Calculated properties

Ni$_5$ZnSe (P4/mmm)
functional: r2SCAN
nearest-neighbour bond length d(Ni–Se): 2.36 Å
Ni–Ni nearest-neighbor distance: 2.50 Å
nearest-neighbour bond length d(Ni–Zn): 2.50 Å

MnHf$_4$S$_8$ (R-3m)
functional: r2SCAN
main component V$_{zz}$ of the EFG tensor at Mn: 0.55 ×10²¹ V/m²
EFG asymmetry parameter η at the Mn site: 0.65
magnitude of e²qQ/h at the Mn site: 4.36 MHz
highest Mn NQR frequency: 1.22 MHz

MgCoO(PO$_4$) (P-1)
functional: r2SCAN+U
elastic constant C$_{24}$: -12.3 GPa
elastic constant C$_{25}$: 6.5 GPa
elastic constant C$_{26}$: -6.4 GPa
elastic constant C$_{34}$: -24.1 GPa
elastic constant C$_{35}$: -25.4 GPa
elastic constant C$_{36}$: -14.2 GPa

TiVWCr (F-43m)
functional: r2SCAN
ε″ (interband, 3 eV): 23
ε″ (interband, 5 eV): 16

CuNbS$_3$ (Cmcm)
functional: r2SCAN
⟨q$_{Bader}$⟩(Cu): 0.61 e
⟨q$_{Bader}$⟩(Nb): 1.92 e
⟨q$_{Bader}$⟩(S): -0.84 e

Mg$_3$Ti$_3$In$_2$ (Pm)
functional: r2SCAN
n(Ti 3d) per atom summed over filled states: 3.0
mean energy of the filled titanium 3d states measured from the Fermi level: -1.28 eV
n(In 5s) per atom summed over filled states: 1.4
mean energy of the filled indium 5s states measured from the Fermi level: -6.11 eV
n(In 5p) per atom summed over filled states: 3.2
mean energy of the filled indium 5p states measured from the Fermi level: -2.49 eV

KAgPb$_2$ (Cmcm)
functional: r2SCAN
⟨q$_{Bader}$⟩(K): 0.75 e
⟨q$_{Bader}$⟩(Ag): -0.39 e
⟨q$_{Bader}$⟩(Pb): -0.18 e

Ir$_3$Sn$_7$ (Im-3m)
functional: r2SCAN
bulk modulus B$_0$: 129 GPa

Na2BaCeSe4 (P2/m)
functional: r2SCAN+rVV10
mean energy of the filled selenium 4p states measured from the valence band edge: -1.29 eV

BaAg2VS4 (I222)
functional: r2SCAN
shear modulus: 15.5 GPa
Young's modulus of elasticity: 41.1 GPa
Poisson ratio: 0.33
theoretical density: 4.68 g/cm^3
bulk modulus of elasticity: 39.0 GPa
universal elastic anisotropy index: 0.40

Ti$_6$Mn$_5$Pt (Immm)
functional: r2SCAN
absolute local spin moment on Ti including SOC: 0.57 μB
net spin moment with SOC: 2.32 μB per formula unit

TlLaSe2 (P63/mmc)
functional: r2SCAN+rVV10
electron DOS effective mass: 3.5 mₑ
effective conduction band density of states (300 K): 1.6e+20 cm⁻³
energy separation between the two lowest conduction bands: 0.00 eV
effective hole mass: 0.40 mₑ
m*$_{DOS}$,h: 0.40 mₑ
hole effective density of states (Nv) at 300 K: 6.2e+18 cm⁻³

Hf3ZnN (Cmcm)
functional: r2SCAN
main component V$_{zz}$ of the EFG tensor at Zn: 6.46 ×10²¹ V/m²
EFG asymmetry parameter η at the Zn site: 0.62
magnitude of e²qQ/h at the Zn site: 19.1 MHz
highest Zn NQR frequency: 5.37 MHz
main component V$_{zz}$ of the EFG tensor at N: 0.43 ×10²¹ V/m²
EFG asymmetry parameter η at the N site: 0.69

BaIrPdIn$_2$ (P4/nmm), Ir-193 Mossbauer data
functional: r2SCAN
isomeric shift of iridium referred to Ir metal: 0.36 mm/s

BaCu$_3$InS$_4$ (Ama2)
functional: r2SCAN with spin–orbit coupling
spin splitting ΔE$_{VB}$: 0.00 meV
conduction-band spin splitting: 0.00 meV

Sc$_4$RuCu (P4/mmm)
functional: r2SCAN
ε″ (interband, 0.5 eV): 65
ε″ (interband, 0.75 eV): 54
ε″ (interband, 1 eV): 30
ε″ (interband, 1.25 eV): 27
ε″ (interband, 1.5 eV): 21
ε″ (interband, 2 eV): 13